DSH run on F5LaSr (P4/mmm) finished: calculated E_g = 10.41 eV